Computed values

[r²SCAN+rVV10] tin ditelluride (SnTe₂) in Pa3̄, initial space group Pbca: crystal density = 5.791 g/cm3, average nearest-neighbor distance = 2.911 Å, cell length a = 7.541 Å, smallest separation between any tin atom and another atom = 3.178 Å
[r²SCAN] AlMn₂S₈V₃ in R3̄m: crystal density = 3.472 g/cm3, average nearest-neighbor distance = 2.391 Å, cell length a = 7.121 Å, c lattice constant = 17.84 Å, mean bond length between the V site and its 6 nearest neighbours = 2.447 Å
[r²SCAN] AgPtSn₆ in R3̄: crystal density = 8.363 g/cm3, average nearest-neighbor distance = 2.695 Å, cell length a = 6.622 Å, c lattice constant = 15.92 Å, mean bond length between the Pt site and its 6 nearest neighbours = 2.673 Å
[r²SCAN] Mn₄PdSc₅ in P4/mmm: crystal density = 4.767 g/cm3, average nearest-neighbor distance = 2.910 Å, cell length a = 3.377 Å, c lattice constant = 16.83 Å, mean bond length between the Mn site and its 8 nearest neighbours = 2.933 Å
[r²SCAN] Zr2AlB in R-3m: crystal density = 4.983 g/cm3, average nearest-neighbor distance = 2.542 Å, cell length a = 3.417 Å, c lattice constant = 21.77 Å, mean bond length between the Al site and its 6 nearest neighbours = 3.029 Å
[HSE] BaCd₂Cs₂Se₄ in C2/m: crystal density = 4.816 g/cm3, average nearest-neighbor distance = 2.950 Å, cell length a = 17.51 Å, lattice parameter b = 4.544 Å, c lattice constant = 8.737 Å, conventional unit cell angle β = 110.5 degrees
[r²SCAN] cubic quadruple perovskite Mn₇O₁₂Sr, under biaxial strain of -3% in the (001) plane: crystal density = 5.605 g/cm3, average nearest-neighbor distance = 1.951 Å, shortest Sr–neighbor distance in the first coordination shell = 2.598 Å, longest Sr bond length in the first coordination shell = 2.714 Å, lattice strain perpendicular to the (001) planes = 3.102 %
[r²SCAN] GeTe₃ in P4/mmm: crystal density = 6.319 g/cm3, average nearest-neighbor distance = 3.100 Å, cell length a = 4.384 Å, c lattice constant = 6.227 Å, mean bond length between the Ge site and its 6 nearest neighbours = 3.104 Å
[r²SCAN] C15 Ni₂Sc, -2% uniaxial strain parallel to [001]: crystal density = 6.751 g/cm3, average nearest-neighbor distance = 2.536 Å, shortest Sc–neighbor distance in the first coordination shell = 2.797 Å, longest Sc bond length in the first coordination shell = 2.961 Å, mean strain normal to the load axis = 0.749 %
[r²SCAN] CsS₂Ti in R3m: crystal density = 4.287 g/cm3, average nearest-neighbor distance = 2.737 Å, cell length a = 3.708 Å, c lattice constant = 23.90 Å, mean bond length between the Ti site and its 6 nearest neighbours = 2.532 Å
[GGA-PBEsol] CaMg₆Pr in P6̄m2: crystal density = 2.605 g/cm3, average nearest-neighbor distance = 3.243 Å, cell length a = 6.779 Å, c lattice constant = 5.233 Å, mean bond length between the Pr site and its 12 nearest neighbours = 3.341 Å
[r²SCAN] Cu5Si in C2/m: crystal density = 8.264 g/cm3, average nearest-neighbor distance = 2.483 Å, cell length a = 8.014 Å, lattice parameter b = 3.662 Å, c lattice constant = 5.040 Å, conventional unit cell angle β = 110.0 degrees; vs observed: Cu5Si (cubic, P4332): density 7.9 g/cm³